First-principles data

Q: What does DFT (PBEsol) give for Mg₂Mn₃AlS₈ (space group R3̄m) (remark: doubtful)?
A: The density of states within about 0.4 eV of the Fermi level is 0.599 states/eV per atom and the spin polarisation near the Fermi level is -61.02 %.

Task: estimate the optB88-vdW result for IrCo (space group R3̄m).
Answer: density of states within about 0.4 eV of the Fermi level 1.301 states/eV per atom and largest spin moment on one atom 1.366 μB

Task: estimate the PBEsol+D3 result for Cu₃In₂AlO₆ (space group C2/m) (under uniaxial strain of +4.5% in the [001] direction).
Answer: mean electron effective mass 0.48 m_e

Task: estimate the PBE+D3(BJ) result for AgAuI₂ (space group P3m1) (remark: doubtful).
Answer: hole mass (harmonic mean over directions) 0.951 m_e

Task: estimate the rev-vdW-DF2 result for MoSeTe (space group Imm2) (Imm2 site ordering, fraction of unlike pairs = 55%).
Answer: energy relative to the C2/m order 2.303 meV/atom

Task: estimate the DFT (PBEsol) result for PtNi₅ (space group Pmmm).
Answer: net magnetic moment 0.61 μB/atom

Q: What does RPBE give for an atomically thin sheet of PbCl₂ (lead chloride) (εxx = +1%, other strain components zero, x ∥ shortest lattice vector)?
A: The electron affinity is 4.19 eV.

Task: estimate the DFT-LDA result for GeGa₂Te₄ (space group R3m).
Answer: formation energy -0.18 eV/atom

Q: What does WC give for Mo4SSe5Te2 (space group P3m1) (+1.6% biaxial strain in the (0001) plane) (remark: doubtful: the gap is so narrow that the bands may be inverted)?
A: The hole mass (harmonic mean over directions) is 0.805 m_e.

Task: estimate the GW (G0W0 from PBE) result for In₂PAs (space group P4̄m2).
Answer: calculated smallest direct gap 0.627 eV

Task: estimate the DFT (PBEsol) result for TiNb2CN2 (space group Imm2) (+1.5% uniaxial strain along [001]).
Answer: volume 10.4 Å³/atom

Q: What does DFT (PBE) give for Hf2Zr3O10 (space group I4/mmm) (+3% biaxial strain in the (001) plane, other dimensions held)?
A: The calculated band gap is 2.95 eV.

Q: What does rVV10 give for MoReTe₄ (space group P6̄m2) (external pressure of 0.5 GPa)?
A: The volume is 26.5 Å³/atom.

Q: What does r2SCAN+SOC give for TiMoTe₄ (space group P6̄m2) (+4.5% [112̄0]/[0001] shear strain)?
A: The density of states within about 0.2 eV of the Fermi level is 0.240 states/eV per atom.

Task: estimate the PBEsol+D3(BJ) result for Zn₄SSe₂Te (space group P3m1) (ε_biax = +2.4% in the (0001) plane).
Answer: calculated smallest direct gap 0.497 eV

Task: estimate the DFT (PBEsol) result for fcc copper (remark: doubtful).
Answer: bulk modulus 180 GPa
Measurements on it find a bulk modulus of 140 GPa (293 K, soft).

Q: What does DFT (PBEsol) give for NaCsGeBr₆ (space group F4̄3m)?
A: The formation energy is -1.11 eV/atom.

Task: estimate the r2SCAN+D3(BJ) result for AlB₃As₄ (space group Imm2).
Answer: density 3.697 g/cm³, mean distance to the nearest neighbour 2.002 Å, lattice constant a 3.502 Å, lattice constant b 14.79 Å, lattice constant c 6.228 Å and mean distance from the As site to its first shell of neighbours 2.005 Å

Task: estimate the DFT (PBEsol) result for HfTa₂Nb₃C₆ (space group Cm) (ε_biax = -3% in the (100) plane).
Answer: longest distance from Ta to its first shell of neighbours 2.201 Å and strain normal to the (100) plane 2.161 %

Q: What does DFT-LDA give for PbAs₂S₄ (space group Pnma) (external pressure of 3 GPa)?
A: The calculated band gap is 0.55 eV.

Q: What does HSE06 hybrid DFT give for an atomically thin sheet of MoO₂ (molybdenum dioxide) (in-plane εxx = εyy = +4%)?
A: The calculated band gap is 0.71 eV.

Q: What does PBE0@PBE give for LaYHf₂O₇ (space group Imma) (ε_biax = +1% in the (100) plane)?
A: The calculated smallest direct gap is 6.208 eV.

Q: What does DFT (PBE) give for RuNi₃Si₄ (space group Pm) (ε_biax = -0.5% in the (001) plane)?
A: The lattice constant a is 5.420 Å, the lattice constant b is 3.053 Å, the lattice constant c is 6.058 Å, the density is 6.451 g/cm³, the mean distance to the nearest neighbour is 2.321 Å and the shortest distance from Si to its first shell of neighbours is 2.295 Å.

Task: estimate the DFT-LDA result for stannite Cu₂ZnGeTe₄.
Answer: lattice constant a 5.914 Å, lattice constant c 11.72 Å, density 6.285 g/cm³, mean distance to the nearest neighbour 2.525 Å, shortest distance from Cu to its first shell of neighbours 2.495 Å and longest distance from Cu to its first shell of neighbours 2.495 Å
In experiments on Cu2ZnGeTe4 (I-42m), a = 5.954 Å (reported as stannite, Cu/Zn disorder likely, X-ray diffraction) and the density is 6.067 g/cm³ (stannite, 300 K, X-ray).